KVP2O7 [P2_1/c]
functional: r²SCAN+U shifted to the HSE06 gap
refractive index at 589 nm in a direction 9° from the a axis: 1.63
refractive index n along [010] at λ = 589 nm: 1.67
n(589 nm) nearly ⊥ ab: 1.69

Ce2U3O10 [P-1]
functional: r²SCAN+U
mean net atomic charge of Ce from Bader analysis: 2.32 e
mean net atomic charge of U from Bader analysis: 2.72 e
mean net atomic charge of O from Bader analysis: -1.28 e